Calculated properties

formula  case  functional  remark  energy difference between substitutional B and the most stable state of B there [eV]  ΔE(B_i) relative to the most stable B state there [eV]
B diffusion along the coincidence interface of Cu(111) with bcc Ta(110)  14:10 coincidence cell, rotation angle 10.2°, Ta strained by 3.1% and -2.7%  r2SCAN meta-GGA  this method missed its lab check; an idealized interface  0.72  0.00